Relaxed structures from a DFT study of S on As's site next to Zn on Ga's site in GaAs (F-43m)

They can include metastable forms, forms that only their symmetry keeps from distorting, and reference structures, such as a clean host or a free molecule. Many lattices were held, and may come from another functional. Learned potentials proposed many of the starting structures, and made any amorphous part.

A supercell with the defect (31 As, 31 Ga, 1 S and 1 Zn atoms), relaxed in r2SCAN:
64
Lattice="0 0 -11.3358 11.3362 0 0 0 -11.3362 0" pbc="T T T"
Ga 8.503 -8.502 -11.333
Ga 0.002 -5.668 -11.321
Ga 2.828 -2.841 -11.321
As 1.414 -9.921 -9.921
As 7.085 -9.92 -9.919
As 4.254 -7.087 -9.922
As 9.92 -7.087 -9.911
As 1.417 -4.255 -9.903
As 7.086 -4.254 -9.918
As 4.25 -1.42 -9.917
As 9.92 -1.416 -9.921
Ga 8.502 -11.332 -8.502
Ga 0.023 -8.481 -8.485
Ga 5.671 -8.502 -8.501
Ga 2.823 -5.698 -8.497
Ga 8.522 -5.648 -8.483
Ga 11.303 -2.851 -8.499
Ga 5.66 -2.835 -8.494
Ga 2.835 -0.007 -8.495
As 4.253 -9.923 -7.083
As 9.916 -9.905 -7.088
As 1.413 -7.058 -7.063
As 7.094 -7.087 -7.085
As 4.234 -4.271 -7.07
As 9.945 -4.259 -7.059
As 1.394 -1.433 -7.078
As 7.083 -1.416 -7.084
Ga 11.33 -11.32 -5.674
Ga 2.815 -8.496 -5.702
Zn 0.007 -5.662 -5.661
Ga 5.683 -5.668 -5.666
Ga 8.506 -2.851 -5.702
Ga 2.842 -2.819 -5.665
Ga 5.664 -0.003 -5.677
Ga 8.519 -8.481 -5.645
As 1.41 -9.907 -4.258
As 7.082 -9.921 -4.254
As 4.231 -7.074 -4.271
As 9.941 -7.058 -4.255
As 7.101 -4.256 -4.251
As 9.926 -1.433 -4.274
S 1.454 -4.222 -4.214
As 4.249 -1.422 -4.234
Ga 11.302 -8.496 -2.852
Ga 2.824 -11.319 -2.844
Ga 5.658 -8.493 -2.835
Ga 2.844 -5.659 -2.825
Ga 8.507 -5.699 -2.846
Ga 0.002 -2.818 -2.826
Ga 5.684 -2.842 -2.841
Ga 8.509 -0.007 -2.833
As 4.249 -9.919 -1.419
As 9.92 -9.923 -1.415
As 1.397 -7.074 -1.437
As 7.082 -7.087 -1.414
As 9.934 -4.271 -1.433
As 4.252 -4.238 -1.417
As 1.434 -1.421 -1.419
As 7.087 -1.42 -1.418
Ga 5.668 -11.335 -0.001
Ga 2.833 -8.493 -0.01
Ga 5.669 -5.675 0.001
Ga 8.51 -2.835 -0.008
Ga 11.327 -0.003 -0.004

A supercell with the defect (31 As, 31 Ga, 1 S and 1 Zn atoms), relaxed in HSE06:
64
Lattice="0 0 -11.3358 11.3362 0 0 0 -11.3362 0" pbc="T T T"
Ga 8.503 -8.502 -11.333
Ga 0.002 -5.668 -11.323
Ga 2.828 -2.841 -11.321
As 1.415 -9.921 -9.922
As 7.085 -9.92 -9.919
As 4.255 -7.086 -9.924
As 9.92 -7.086 -9.912
As 1.417 -4.254 -9.905
As 7.086 -4.255 -9.918
As 4.25 -1.42 -9.918
As 9.92 -1.414 -9.923
Ga 8.503 -11.332 -8.501
Ga 0.023 -8.482 -8.486
Ga 5.671 -8.502 -8.501
Ga 2.824 -5.699 -8.5
Ga 8.522 -5.649 -8.482
Ga 5.662 -2.835 -8.495
Ga 11.302 -2.85 -8.5
Ga 2.835 -0.006 -8.496
As 4.254 -9.924 -7.084
As 9.917 -9.905 -7.087
As 1.418 -7.061 -7.067
As 7.093 -7.087 -7.084
As 4.235 -4.271 -7.073
As 9.941 -4.255 -7.063
As 1.395 -1.433 -7.078
As 7.081 -1.414 -7.084
Ga 11.332 -11.322 -5.672
Ga 2.817 -8.499 -5.703
Zn 0.011 -5.659 -5.657
Ga 5.681 -5.668 -5.666
Ga 2.843 -2.82 -5.667
Ga 8.504 -2.85 -5.702
Ga 5.665 -0.002 -5.675
Ga 8.519 -8.482 -5.644
As 1.411 -9.907 -4.257
As 7.082 -9.921 -4.253
As 4.231 -7.075 -4.271
As 9.937 -7.061 -4.25
As 7.099 -4.254 -4.251
As 9.926 -1.433 -4.273
S 1.46 -4.216 -4.208
As 4.248 -1.421 -4.235
Ga 11.302 -8.499 -2.851
Ga 2.826 -11.32 -2.842
Ga 5.659 -8.494 -2.834
Ga 2.843 -5.661 -2.825
Ga 8.504 -5.699 -2.844
Ga 0.001 -2.82 -2.825
Ga 5.682 -2.841 -2.84
Ga 8.508 -0.006 -2.833
As 4.249 -9.919 -1.419
As 9.92 -9.924 -1.414
As 1.397 -7.075 -1.437
As 7.08 -7.086 -1.413
As 9.931 -4.271 -1.434
As 4.25 -4.238 -1.418
As 1.433 -1.421 -1.42
As 7.086 -1.42 -1.418
Ga 5.669 -11.335 0
Ga 2.834 -8.494 -0.009
Ga 5.668 -5.673 0
Ga 8.509 -2.835 -0.007
Ga 11.33 -0.002 -0.003

A supercell with the defect (31 As, 31 Ga, 1 S and 1 Zn atoms), relaxed in PBEsol:
64
Lattice="0 0 -11.3358 11.3362 0 0 0 -11.3362 0" pbc="T T T"
Ga 8.503 -8.503 -11.334
Ga 0.005 -5.666 -11.322
Ga 2.829 -2.842 -11.321
As 1.414 -9.92 -9.921
As 7.086 -9.92 -9.918
As 4.254 -7.087 -9.923
As 9.92 -7.086 -9.915
As 1.418 -4.254 -9.902
As 7.089 -4.256 -9.915
As 4.251 -1.42 -9.918
As 9.92 -1.417 -9.921
Ga 8.503 -11.333 -8.501
Ga 0.022 -8.478 -8.485
Ga 5.67 -8.503 -8.501
Ga 2.823 -5.701 -8.497
Ga 8.525 -5.652 -8.48
Ga 11.299 -2.853 -8.497
Ga 5.661 -2.836 -8.493
Ga 2.836 -0.007 -8.496
As 4.253 -9.923 -7.084
As 9.915 -9.903 -7.089
As 7.09 -7.086 -7.085
As 1.405 -7.049 -7.059
As 4.234 -4.273 -7.071
As 9.953 -4.27 -7.051
As 1.391 -1.432 -7.081
As 7.083 -1.417 -7.084
Ga 11.332 -11.318 -5.674
Ga 2.814 -8.495 -5.706
Ga 5.682 -5.667 -5.663
Ga 8.507 -2.853 -5.705
Ga 2.838 -2.822 -5.666
Ga 5.664 -0.004 -5.675
Ga 8.52 -8.478 -5.646
Zn 0.028 -5.645 -5.639
As 1.41 -9.904 -4.258
As 7.083 -9.92 -4.254
As 4.23 -7.077 -4.274
As 9.945 -7.049 -4.262
As 7.102 -4.254 -4.25
As 9.925 -1.431 -4.278
S 1.452 -4.226 -4.216
As 4.247 -1.423 -4.234
Ga 11.298 -8.495 -2.854
Ga 2.824 -11.319 -2.843
Ga 5.658 -8.494 -2.834
Ga 2.838 -5.659 -2.83
Ga 8.507 -5.701 -2.845
Ga 0.002 -2.822 -2.83
Ga 5.682 -2.842 -2.839
Ga 8.509 -0.007 -2.832
As 4.249 -9.92 -1.419
As 9.92 -9.923 -1.415
As 1.394 -7.076 -1.438
As 7.081 -7.087 -1.414
As 9.933 -4.273 -1.434
As 4.25 -4.238 -1.419
As 1.434 -1.423 -1.421
As 7.086 -1.42 -1.417
Ga 5.669 -11.335 0
Ga 2.833 -8.494 -0.01
Ga 5.669 -5.673 0.001
Ga 8.511 -2.835 -0.007
Ga 11.329 -0.004 -0.004

A supercell with the defect (31 As, 31 Ga, 1 S and 1 Zn atoms), relaxed in RPBE:
64
Lattice="0 0 -11.3358 11.3362 0 0 0 -11.3362 0" pbc="T T T"
Ga 8.502 -8.503 -11.334
Ga 0.005 -5.665 -11.321
Ga 2.828 -2.841 -11.321
As 1.415 -9.92 -9.92
As 7.086 -9.921 -9.918
As 4.257 -7.091 -9.928
As 9.919 -7.086 -9.915
As 1.419 -4.253 -9.901
As 7.089 -4.255 -9.915
As 4.251 -1.42 -9.918
As 9.92 -1.417 -9.922
Ga 8.503 -11.334 -8.501
Ga 0.023 -8.477 -8.485
Ga 5.671 -8.503 -8.501
Ga 2.826 -5.704 -8.502
Ga 8.526 -5.651 -8.48
Ga 11.298 -2.853 -8.497
Ga 5.659 -2.837 -8.493
Ga 2.834 -0.008 -8.495
As 4.253 -9.924 -7.084
As 9.916 -9.903 -7.09
As 7.094 -7.088 -7.085
As 1.406 -7.048 -7.06
As 4.234 -4.275 -7.072
As 9.953 -4.27 -7.051
As 1.39 -1.432 -7.079
As 7.082 -1.416 -7.084
Ga 11.331 -11.318 -5.672
Ga 2.813 -8.495 -5.709
Ga 5.685 -5.667 -5.665
Ga 8.505 -2.853 -5.706
Ga 2.84 -2.821 -5.668
Ga 5.664 -0.003 -5.674
Ga 8.521 -8.479 -5.644
Zn 0.032 -5.639 -5.635
As 1.411 -9.903 -4.257
As 7.083 -9.92 -4.253
As 4.229 -7.076 -4.276
As 9.946 -7.049 -4.261
As 9.923 -1.432 -4.278
As 7.103 -4.254 -4.249
S 1.456 -4.22 -4.211
As 4.248 -1.422 -4.234
Ga 11.297 -8.496 -2.854
Ga 2.824 -11.319 -2.844
Ga 5.654 -8.494 -2.838
Ga 2.841 -5.661 -2.828
Ga 8.503 -5.705 -2.842
Ga 5.683 -2.841 -2.84
Ga 11.335 -2.82 -2.828
Ga 8.508 -0.008 -2.833
As 4.248 -9.921 -1.42
As 9.92 -9.924 -1.415
As 1.394 -7.076 -1.438
As 7.076 -7.09 -1.412
As 9.931 -4.275 -1.434
As 4.25 -4.237 -1.418
As 1.433 -1.422 -1.42
As 7.086 -1.421 -1.417
Ga 5.668 -11.335 0
Ga 2.831 -8.494 -0.013
Ga 5.669 -5.67 0
Ga 8.511 -2.837 -0.008
Ga 11.33 -0.003 -0.003
